{"formula": "orthorhombic NbTaZr2Ge2", "sg": "Immm, orthorhombic", "xc": "r2SCAN", "mean density of states in a window of roughly ±0.4 eV centred on E_F [states/eV per atom]": 0.484}
{"formula": "triclinic Cu4Pt5", "sg": "P1, triclinic", "case": "gold at the copper position (site 1 of 4), 1 in 16", "xc": "HSE03", "mean density of states in a window of roughly ±0.4 eV centred on E_F [states/eV per atom]": 0.588}
{"formula": "tetragonal TaHfSe", "sg": "P4/nmm, tetragonal", "case": "neutral vacant hafnium site, 24-atom cell", "xc": "optB88-vdW", "mean density of states in a window of roughly ±0.4 eV centred on E_F [states/eV per atom]": 0.605}
{"formula": "orthorhombic BiIn2S4", "sg": "Imma, orthorhombic", "xc": "HSE06", "mean density of states in a window of roughly ±0.4 eV centred on E_F [states/eV per atom]": 0.223}
{"formula": "orthorhombic NiPt4Fe3", "sg": "Pmma, orthorhombic", "case": "copper at the iron position (site 2 of 3), 1 in 12", "xc": "r2SCAN", "remark": "doubtful: the cells may differ in a second way, such as a distortion that only some of them made, so their differences needn't come from the stated change", "mean density of states in a window of roughly ±0.4 eV centred on E_F [states/eV per atom]": 0.583}
{"formula": "trigonal Hf2ScBa3O9", "sg": "P-3m1, trigonal", "case": "neutral vacant hafnium site, 30-atom cell", "xc": "optB86b-vdW", "mean density of states in a window of roughly ±0.4 eV centred on E_F [states/eV per atom]": 0.966}
{"formula": "tetragonal Al2CuIr2MnZr2", "sg": "P-4m2, tetragonal", "xc": "HSE06", "mean density of states in a window of roughly ±0.4 eV centred on E_F [states/eV per atom]": 0.258}
{"formula": "hexagonal V2WTaS8", "sg": "P-6m2, hexagonal", "xc": "HSE06+D3(BJ)", "mean density of states in a window of roughly ±0.4 eV centred on E_F [states/eV per atom]": 0.119, "spin polarisation in the vicinity of the Fermi level [%]": -18.64, "maximum spin magnetic moment on a single atom [Bohr magnetons]": 1.044}